DFT results

Hf$_2$S$_6$Zr (P$\bar{3}$m1, no. 164), iodine-for-sulfur substitution (site 1 of 3), 1 in 24 by PBE+D3(BJ) → theoretical widest gap near the Fermi level 0.659 eV, theoretical gap between filled and empty levels 0.000 eV
AsP, neutral As-on-P antisite (site 3 of 3) in a sheet, 36-atom cell by HSE06 → theoretical widest gap near the Fermi level 1.167 eV, theoretical gap between filled and empty levels 1.167 eV